First-principles data

Task: estimate the LDA result for RuPtPdNi (Pmmm, No. 47) (shear strain of +4.5% between the [001] and [010] directions) (remark: doubtful).
Answer: average Fermi velocity 3.046 10⁵ m/s

Q: What does PBEsol give for HfTiN2 (P-6m2, No. 187) (remark: doubtful)?
A: The average Fermi velocity is 4.429 10⁵ m/s.

Q: What does RPBE+D3 give for Li2LaAl (Fm-3m, No. 225) (remark: doubtful)?
A: The average Fermi velocity is 3.553 10⁵ m/s.

Task: estimate the PBEsol result for B1 GeC.
Answer: average Fermi velocity 6.953 10⁵ m/s and ΔE relative to Cm 449.8 meV per atom

Q: What does PBE give for TlGaBi2 (P4/mmm, No. 123) (remark: doubtful)?
A: The average Fermi velocity is 6.068 10⁵ m/s.

Q: What does LDA give for AlB2-type HoB2 ((0001) in-plane biaxial strain of +1%)?
A: The average Fermi velocity is 0.522 10⁵ m/s and the largest on-site spin moment is 4.025 Bohr magnetons.

Task: estimate the PBE result for Ca3Pb (Pm-3m) (+1.6% uniaxial strain along [001]).
Answer: average Fermi velocity 2.416 10⁵ m/s, strain energy 1.085 meV per atom and applied uniaxial stress (σ > 0 for tension) 0.673 GPa

Q: What does r2SCAN give for NiMo2 (I4/mmm, No. 139) (fixed TiMo2 cell) (remark: doubtful)?
A: The average Fermi velocity is 2.046 10⁵ m/s.

Task: estimate the PBEsol result for LiZn (Pm-3m, No. 221) (remark: doubtful).
Answer: average Fermi velocity 10.49 10⁵ m/s

Q: What does PBE give for Cr2CoPb (Fm-3m)?
A: The average Fermi velocity is 2.433 10⁵ m/s and the largest on-site spin moment is 3.038 Bohr magnetons.

Q: What does SCAN give for LaPb3 (Pm-3m) (remark: doubtful)?
A: The average Fermi velocity is 5.622 10⁵ m/s.

Q: What does AM05 give for Fe3Co (Pm-3m) (remark: doubtful)?
A: The average Fermi velocity is 2.378 10⁵ m/s.